Task: estimate the r2SCAN on r2SCAN+rVV10 geometries result for a free-standing (001) film of 6 cation layers cut from polar orthorhombic (Pca21) Hf0.5Zr0.5O2 (polar axis c, Hf and Zr in alternate planes, 1×2 cell, with 2 × (OH⁻ added on the positive face and H⁺ added on the negative face), doped with 1 Si for Hf per 53 Å² cell, dopants in the outermost cation layer at the polarization's negative face) (remark: the same calculation in r2SCAN+rVV10 missed its lab check; includes a lasting rearrangement of the host; the doped film is only metastable with the dopants in the middle).
Answer: segregation energy from the film's middle (negative if favorable) -2.006 eV per Si

Q: What does one-shot HSE06 on r2SCAN+rVV10 orbitals and geometries give for an M-phase (P21/c) ZrO2 (-111) film with 6 layers of metal ions and vacuum on both sides (bare, doped with 1 Si for Zr per 44 Å² cell, dopants in the outermost cation layer) (remark: the same calculation in r2SCAN+rVV10 missed its lab check)?
A: The segregation energy from the film's middle (negative if favorable) is -1.220 eV per Si.

Task: estimate the r2SCAN+rVV10 result for a free-standing (001) film of 6 cation layers cut from monoclinic (P21/c) HfO2 (2×1 cell, bare, doped with 1 Si for Hf per 53 Å² cell, dopants in the outermost cation layer) (remark: this method missed its lab check; includes a lasting rearrangement of the host).
Answer: segregation energy from the film's middle (negative if favorable) -2.083 eV per Si